First-principles data

At the rev-vdW-DF2 level, the band of the antisymmetric C-H stretch of CH3 bonded to O (2 modes per cell) at the reacting site after the step O-HfCl3* + MeOH → O-HfCl2(OMe)* + HCl (earlier: HfCl4 binds at O-H and loses Cl as HCl) on α-cristobalite SiO2(101) surface with 4.9 single silanol groups per nm² (cell area 1.6 nm²) (remark: the product may have lower forms) shows a mean length of the stretching bonds of 1.103 Å.